First-principles data

When Ac2CdZrO6 [P21/c, no. 14] is calculated with DFT-r2SCAN, the conduction-band effective mass is 0.41 m_0.
We ran DFT-r2SCAN on Cu2CoSiS4 [Pmn21, no. 31] and found that its conduction-band effective mass is 5.70 m_0.
We ran DFT-r2SCAN on AgInF4 [P21/c, no. 14] and found that its conduction-band effective mass is 0.48 m_0.
When Ca2(Cl2)(SO4)2 [C2/m, no. 12] is calculated with DFT-r2SCAN, the conduction-band effective mass is 2.90 m_0.
We ran DFT-r2SCAN on Sr2MgN2 [Ibam, no. 72] and found that its conduction-band effective mass is 0.47 m_0.
We ran DFT-r2SCAN on LiSr3NbO6 [R-3c, no. 167] and found that its conduction-band effective mass is 1.50 m_0.
When ordered CaBr1.5Cl0.5 [C2/m, no. 12] is calculated with r2SCAN+rVV10, the conduction-band effective mass is 0.85 m_0.
When indium(II) telluride (InTe) [R3m, no. 160] is calculated with r2SCAN+rVV10, the conduction-band effective mass is 0.27 m_0. When InTe (tetragonal, I4/mcm) is measured, the electron mass is 0.09 m_e.
When GeO [P212121] is calculated with DFT-r2SCAN, the conduction-band effective mass is 0.54 m_0.
When Pb2Pm2O7 [Fd-3m] is calculated with DFT-r2SCAN, the conduction-band effective mass is 0.34 m_0.
When BaH6F8 [P-62c] is calculated with DFT-r2SCAN, the conduction-band effective mass is 0.59 m_0.
When K2SrNp2O7 [I4/mmm, no. 139] is calculated with DFT-r2SCAN, the conduction-band effective mass is 2.40 m_0.
When Fr2NiF5 [P4/mmm, no. 123] is calculated with r2SCAN+U, the conduction-band effective mass is 19.00 m_0.
When CaZrTeO6 [P312, no. 149] is calculated with DFT-r2SCAN, the conduction-band effective mass is 0.60 m_0.
We ran DFT-r2SCAN on Ba3In2O6 [I4/mmm, no. 139] and found that its conduction-band effective mass is 0.39 m_0.
When NaCaAsO4 [Pnma, no. 62] is calculated with DFT-r2SCAN, the conduction-band effective mass is 0.50 m_0.
We ran DFT-r2SCAN on Ra3SrSn2O6 [P-3m1, no. 164] and found that its conduction-band effective mass is 0.66 m_0.
We ran r2SCAN+U+rVV10 on CsCdVBr6 [C2] and found that its conduction-band effective mass is 21.00 m_0.
When cubic Cu3B7O13I boracite is calculated with DFT-r2SCAN, the conduction-band effective mass is 42.00 m_0.
When Rb2NiSb2 [Cmcm, no. 63] is calculated with r2SCAN+rVV10, the conduction-band effective mass is 0.27 m_0.
When C9H9N3O2 [P-1, no. 2] is calculated with r2SCAN+rVV10, the conduction-band effective mass is 3.20 m_0.
When ferrous niobate (FeNb2O6) [P42/mnm, no. 136] is calculated with r2SCAN+U, the conduction-band effective mass is 1.80 m_0.
We ran r2SCAN+rVV10 on Rb2PdSe16 [P-4b2, no. 117] and found that its conduction-band effective mass is 0.71 m_0.
When ordered Mg0.6Hg0.4Se [I-4m2, no. 119] is calculated with r2SCAN+rVV10, the conduction-band effective mass is 0.16 m_0.
When KCeAuSe3 [Cmcm] is calculated with r2SCAN+rVV10, the conduction-band effective mass is 45.00 m_0.
We ran r2SCAN+U on CaMnF5 [C2/c, no. 15] and found that its conduction-band effective mass is 7.40 m_0.
When HoCdRhO4 [Imma, no. 74] is calculated with DFT-r2SCAN, the conduction-band effective mass is 0.49 m_0.
We ran r2SCAN+rVV10 on Cs3SnPS7 [P-1, no. 2] and found that its conduction-band effective mass is 2.00 m_0.
We ran r2SCAN+U on Bi2MgVO6 [P21/c, no. 14] and found that its conduction-band effective mass is 3.10 m_0.
We ran DFT-r2SCAN on Cs2RbHoF6 [P21/c, no. 14] and found that its conduction-band effective mass is 0.49 m_0.
When cotunnite (lead dichloride) [Pnma, no. 62] is calculated with r2SCAN+rVV10, the conduction-band effective mass is 0.66 m_0.
We ran DFT-r2SCAN on Ag3RuCl2F6 [C2/m, no. 12] and found that its conduction-band effective mass is 11.00 m_0.